1. Hf3Ru2Ni (P4/mmm), (1 1 0)-oriented surface, 11.3 Å film: DFT (PBEsol) surface energy 2.18 J/m²
2. wolframite-type MgMoO4 (P2/c), (0 0 1)-oriented surface, 7.3 Å film: HSE06 hybrid DFT surface energy 0.99 J/m²
3. TiV3 (Cmcm), (0 0 1)-oriented surface, 10.5 Å film: PET-OMat-S (machine-learned potential) surface energy 1.97 J/m²
4. Sr2OPo (P4/nmm), (1 0 0)-oriented surface, 9.6 Å film: r2SCAN meta-GGA surface energy 0.64 J/m²
5. KZrTe2 (R3m), (11-20)-oriented surface, 8.1 Å film: MACE-MPA-0 (machine-learned potential) surface energy 0.30 J/m²
6. Cd4S3Se (Pmn21), (0 1 0)-oriented surface, 14.4 Å film: DFT (PBEsol) surface energy 0.36 J/m²
7. Ga2GeSe (I-42d), (1 1 0)-oriented surface, 6.1 Å film: HSE06 hybrid DFT surface energy 0.61 J/m²
8. Sc4GaN5 (Immm), (0 0 1)-oriented surface, 7.8 Å film: HSE06 hybrid DFT surface energy 3.24 J/m²
9. LaY4Ag (P4/mmm), (101) surface, 10.4 Å film: rev-vdW-DF2 (remark: doubtful: it includes the strain energy of another functional's geometry) surface energy 1.16 J/m²
10. TaNbW2 (Fm-3m), (110) surface, 11.3 Å film: DFT-LDA (remark: doubtful: it includes the strain energy of another functional's geometry) surface energy 3.18 J/m²
11. MoPt6Ni5 (Immm), (0 0 1)-oriented surface, 11.4 Å film: EAM (force field) surface energy 2.35 J/m²
12. CaAg2S2 (P-3m1), (10-11)-oriented surface, 9.5 Å film: MS2 (remark: doubtful: it includes the strain energy of another functional's geometry) surface energy 0.36 J/m²
13. IrAl3 (P42/mnm), (1 0 0)-oriented surface, 16.3 Å film: r2SCAN meta-GGA surface energy 1.99 J/m²
14. Rb2CaZn2Se4 (C2/m), (0 1 0)-oriented surface, 8.2 Å film: BEEF-vdW (remark: doubtful: it includes the strain energy of another functional's geometry) surface energy 0.51 J/m²
15. Na2TlAs (P21/m), (0 1 0)-oriented surface, 4.5 Å film: DFT (PBEsol) surface energy 0.38 J/m²
16. Nb2CoSi2 (C2/m), (010) surface, 7.3 Å film: SG4 (remark: doubtful: it includes the strain energy of another functional's geometry) surface energy 3.09 J/m²